Calculated properties

Within hybrid DFT (HSE06), interstitial K in HfO2 [Pca21] (with the pure elements as reservoirs) (remark: a lower state may be missing; not checked against measurements) is found to have a defect formation enthalpy with the Fermi energy at midgap of 6.41 eV, a q minimizing the formation energy E_f(q) at E_F = E_g/2 above the VBM of 1 e, a defect formation energy ΔH_D,q (q = +1, E_F = E_V) of 3.37 eV and a defect formation energy ΔH_D,q (q = 0, E_F = E_V) of 8.18 eV.

W in an interstitial position (Wᵢ) in wurtzite CdS [No. 186] (with the pure elements as reservoirs) was studied in hybrid DFT (HSE06) (remark: a lower state may be missing; a hybrid suits this metal reservoir poorly; not checked against measurements), where its defect formation enthalpy with the Fermi energy at midgap equals 3.77 eV, its q minimizing the formation energy E_f(q) at E_F = E_g/2 above the VBM equals 3 e, its defect formation energy ΔH_D,q (q = +3, E_F = E_V) equals 0.43 eV and its defect formation energy ΔH_D,q (q = +1, E_F = E_V) equals 3.69 eV.